crystal  system  method  remark  result
bare TiN(100)  reaction Ru(EtCp)(dmpd) → Ru(EtCp)* + dmpd* (Ru(EtCp)(dmpd) = (2,4-dimethylpentadienyl)(ethylcyclopentadienyl)ruthenium) at a full inhibitor layer of pyridine (bound by pyridine → C5H4N* + ½ H2; 4.5 per nm²), less one molecule per cell,, 1.78 nm² cell  optB88-vdW//r2SCAN+rVV10  not checked against measurements; a structure isn't fully relaxed; from a constrained structure, not a true saddle; its electronic state is in doubt  Ea from the adsorbed state 7.18 eV
amorphous In-Zn-O with In:Zn = 1:2  In atom (bonded to 5 O; to 6 O without the defect; 4.00 Å from the defect) at interstitial H (charge -1; as H on metal; nearest metals Zn at 1.6 Å, Zn at 1.8 Å, Zn at 2.3 Å, Zn at 3.1 Å and In at 3.3 Å)  HSE06 on r2SCAN geometries  such values missed their lab check, which had only other elements; a learned potential made the glass; usually not the lowest form at this charge; includes a lasting rearrangement of the glass  nuclear quadrupole interaction constant C_Q(¹¹⁵In) 184 MHz
non-crystalline InGaZnO4 formed by cooling at 3 kelvin per picosecond  Ga atom (bonded to 5 O; 2.43 Å from the defect) at interstitial H (charge -1; as a hydroxyl; nearest metals Ga at 2.4 Å, Ga at 2.4 Å, In at 2.6 Å, In at 2.7 Å and In at 2.9 Å)  LAK on r2SCAN geometries  such values missed their lab check; a learned potential made the glass; metals trap two of the electrons, and in HSE06 such forms are almost never as stable as charge +1  ⁷¹Ga quadrupole coupling C_Q (eQV_zz/h) -16.5 MHz
Mg/Hf co-substituted AlN in the layered hexagonal phase, kept flat, with cation-site fractions of 16.7% and 16.7%, respectively  fully relaxed Al32Mg8Hf8N48 supercell, one special quasi-random structure  r2SCAN+rVV10  -  average Bader charge of Al 2.51 e; average Bader charge of Mg 1.71 e; average Bader charge of Hf 2.34 e; average Bader charge of N -2.35 e
Cl on O's site in amorphous In-Ga-Zn oxide (In:Ga:Zn = 2:3:1)  at an O site originally bonded to Ga at 1.84 Å, Ga at 1.87 Å, In at 2.07 Å, Fermi level at the conduction band minimum, against ½Cl2 and ½O2  DD-PBE0  a learned potential made the glass; not checked against measurements; one site in one model; the ion has left its site, so it's more like an interstitial near a neutral vacancy; includes a lasting rearrangement of the glass  formation energy of the defect in the -1 charge state 2.90 eV
adsorbate-free Mo(110) surface  ordered monolayer of the amine C12H27N (R-NH2 → RNH2*, R = dodecyl), 4.77 molecules per square nanometre, with 1 in the computational cell  optB88-vdW on rev-vdW-DF2 geometries  not checked against measurements; noisy by about 0.05 eV  bare-surface work function Φ0 4.85 eV
SiMe3(NHSiMe3) adsorbed on fluorinated monoclinic HfO2(-111), with 18.3 F per nm²  molecular adsorption, coverage 0.76 nm⁻²  r2SCAN+rVV10  the surface is metastable, as it has a lower form; a bond of the surface opens  shortest adsorbate–surface H–Hf distance 2.66 Å; N-H(ads)···F hydrogen bond length (shortest, H···F) 2.17 Å; largest change in Si–C bond distance upon adsorption 0.021 Å
solid-state GeCl4  P21/c phase, molecular solid, 4 formula units in each primitive cell  PBE0-D4//rev-vdW-DF2  the same calculation in rev-vdW-DF2 missed its lab check on differences between like compounds; melting and decomposition are ignored  log10 vapour pressure (Pa) at -100 °C -2.1; log10 vapour pressure (Pa) at -50 °C 1.3; log10 vapour pressure (Pa) at 0 °C 3.5; log10 vapour pressure (Pa) at 25 °C 4.3; T_sub(P_vap = 1 Torr) 239 K